compound  symmetry  functional  magnetic moment [Bohr magnetons per atom]
CsCuO₄Sc₂  P6̄m2, no. 187  r²SCAN+rVV10  0.00